Calculated properties

Crystal	Space group	Case	Theory	Remark	Result
ScTe2	Immm	-	hybrid DFT (HSE06)	-	density of electronic states g(E) within roughly 0.2 eV on either side of the Fermi level 0.263 states/eV per atom
monoclinic CuIn3	#11	(110)-oriented surface, 10.6 Å thick	hybrid DFT (HSE06)	doubtful	density of electronic states g(E) within roughly 0.2 eV on either side of the Fermi level 0.307 states/eV per atom
LaZrPd2	P4/mmm	(110) surface, 7.1 Å film	DFT-PBEsol	doubtful	density of electronic states g(E) within roughly 0.2 eV on either side of the Fermi level 0.798 states/eV per atom
ScPtIn2	I4/mmm	(100) surface, 4.5 Å film	hybrid DFT (HSE06)	doubtful	density of electronic states g(E) within roughly 0.2 eV on either side of the Fermi level 0.582 states/eV per atom
CaPtAl4	Cmcm	(110) surface, 4.0 Å film	hybrid DFT (HSE06)	doubtful	density of electronic states g(E) within roughly 0.2 eV on either side of the Fermi level 0.399 states/eV per atom
trigonal Ca2CuNi3Si2	#156	(11-20)-oriented surface, 7.9 Å thick	DFT (r2SCAN)	doubtful	density of electronic states g(E) within roughly 0.2 eV on either side of the Fermi level 0.641 states/eV per atom
orthorhombic NbO8TaTi2	#71	(001)-oriented surface, 10.1 Å thick	DFT (r2SCAN)	-	density of electronic states g(E) within roughly 0.2 eV on either side of the Fermi level 0.259 states/eV per atom; spin polarization around the Fermi energy 77.46 %; highest spin magnetic moment among all atomic sites 0.586 μ_B
orthorhombic La2Sb	#62	(110)-oriented surface, 8.1 Å thick	DFT-PBEsol	-	density of electronic states g(E) within roughly 0.2 eV on either side of the Fermi level 1.289 states/eV per atom
tetragonal Ba2IrO4	#139	-	HSE03	-	density of electronic states g(E) within roughly 0.2 eV on either side of the Fermi level 0.451 states/eV per atom
tetragonal In3Sc2	#83	(100)-oriented surface, 10.6 Å thick	DFT (r2SCAN)	-	density of electronic states g(E) within roughly 0.2 eV on either side of the Fermi level 0.806 states/eV per atom
tetragonal AsLa2Sb	#123	(110)-oriented surface, 18.9 Å thick	r2SCAN+D3(BJ)-ATM	-	density of electronic states g(E) within roughly 0.2 eV on either side of the Fermi level 0.056 states/eV per atom
Pd4Au	Immm	(001) surface, 6.9 Å film	DFT (r2SCAN)	-	density of electronic states g(E) within roughly 0.2 eV on either side of the Fermi level 1.807 states/eV per atom
monoclinic NbTe4Zr	#12	-	v2-sregTM	-	density of electronic states g(E) within roughly 0.2 eV on either side of the Fermi level 0.564 states/eV per atom
monoclinic PtRuTa2	#12	(001)-oriented surface, 4.8 Å thick	hybrid DFT (HSE06)	doubtful	density of electronic states g(E) within roughly 0.2 eV on either side of the Fermi level 0.776 states/eV per atom
tetragonal Ge2MgRu2	#139	(100)-oriented surface, 8.4 Å thick	hybrid DFT (HSE06)	-	density of electronic states g(E) within roughly 0.2 eV on either side of the Fermi level 0.264 states/eV per atom
AgGaSc	-	(100) slab, ~9 Å slab cut parallel to {11-20} of the hexagonal parent structure, with Pd occupying the outermost Ag sites	HSE03	-	density of electronic states g(E) within roughly 0.2 eV on either side of the Fermi level 0.594 states/eV per atom
SrRh2As2	I4/mmm	(101) surface, 19.1 Å film	OFR2	-	density of electronic states g(E) within roughly 0.2 eV on either side of the Fermi level 0.525 states/eV per atom
orthorhombic BNiTa	#63	(001)-oriented surface, 6.1 Å thick	WC	doubtful	density of electronic states g(E) within roughly 0.2 eV on either side of the Fermi level 0.776 states/eV per atom
monoclinic Hf2Ni2Zn3	#12	(100)-oriented surface, 12.3 Å thick	DFT-PBEsol	-	density of electronic states g(E) within roughly 0.2 eV on either side of the Fermi level 0.680 states/eV per atom
tetragonal Au4Mg3Zn	#123	-	hybrid DFT (HSE06)	-	density of electronic states g(E) within roughly 0.2 eV on either side of the Fermi level 0.237 states/eV per atom
SrAl2H2	P-3m1	(11-20) surface, 11.3 Å film	hybrid DFT (HSE06)	-	density of electronic states g(E) within roughly 0.2 eV on either side of the Fermi level 0.272 states/eV per atom
tetragonal NSc3Si	#127	(100)-oriented surface, 6.0 Å thick	DFT (LDA)	-	density of electronic states g(E) within roughly 0.2 eV on either side of the Fermi level 1.237 states/eV per atom
tetragonal Ni3Pt4Sn	#139	(100)-oriented surface, 9.7 Å thick	hybrid DFT (HSE06)	doubtful: the cells may be in different spin or electronic states, so their differences needn't come from the stated change	density of electronic states g(E) within roughly 0.2 eV on either side of the Fermi level 0.296 states/eV per atom; spin polarization around the Fermi energy -23.34 %; highest spin magnetic moment among all atomic sites 1.419 μ_B
tetragonal Hf5Pd3	#123	-	hybrid DFT (HSE06)	-	density of electronic states g(E) within roughly 0.2 eV on either side of the Fermi level 0.545 states/eV per atom
orthorhombic Au3Mg2SnSr3	#38	-	r2SCAN+SOC	doubtful	density of electronic states g(E) within roughly 0.2 eV on either side of the Fermi level 0.546 states/eV per atom
trigonal BaCaCu2Si2	#164	-	AM05	-	density of electronic states g(E) within roughly 0.2 eV on either side of the Fermi level 0.737 states/eV per atom; arithmetic mean of the Voigt and Reuss shear moduli 29.13 GPa; E_Hill 75.37 GPa; C11 117.1 GPa; C12 51.25 GPa; C13 46.32 GPa
orthorhombic Mo8Nb3W	#71	(001)-oriented surface, 9.5 Å thick	HSEsol	-	density of electronic states g(E) within roughly 0.2 eV on either side of the Fermi level 0.570 states/eV per atom
tetragonal Co2Se2Tl	#139	(101)-oriented surface, 3.6 Å thick	DFT-PBEsol	-	density of electronic states g(E) within roughly 0.2 eV on either side of the Fermi level 0.917 states/eV per atom
rhombohedral Cr8Ru5	#166	(10-11)-oriented surface, 3.9 Å thick	mBEEF	-	density of electronic states g(E) within roughly 0.2 eV on either side of the Fermi level 1.019 states/eV per atom
Mg3Y2Sc	P4/mmm	(110) surface, 7.8 Å film	DFT-PBEsol	-	density of electronic states g(E) within roughly 0.2 eV on either side of the Fermi level 1.351 states/eV per atom
orthorhombic Au4Si	#20	(001)-oriented surface, 11.7 Å thick	DFT (LDA)	-	density of electronic states g(E) within roughly 0.2 eV on either side of the Fermi level 0.300 states/eV per atom
tetragonal Ru2Ta	#141	(101)-oriented surface, 7.6 Å thick	hybrid DFT (HSE06)	-	density of electronic states g(E) within roughly 0.2 eV on either side of the Fermi level 0.662 states/eV per atom